DFT results

[r²SCAN+rVV10] baddeleyite titanium dioxide: magnetic moment = 0.00 μ_B/atom
[DFT (r2SCAN)] BaAu2O4 (space group I41/a): magnetic moment = 0.00 μ_B/atom